Simulation summary

| Crystal | Space group | Case | Theory | Result |
|---|---|---|---|---|
| theta-TaN | - | dilute-limit Ca incorporation | r2SCAN | heat of solution of Ca 1.29 eV; heat of solution of Ca at saturation 3.31 eV; change of volume by one atom of Ca 4.1 Å³ |
| V2IrB2 | Pnnm | (110) surface | PBEsol | work function 4.50 eV |
| Ba16Zr3Ti12RuO48 | No. 1 | - | HSEsol | density 6.32 g/cm³; energy above competing phases 2 meV/atom |
| La36CrMo5O72 | No. 2 | - | HSE06 | calculated band gap 2.21 eV |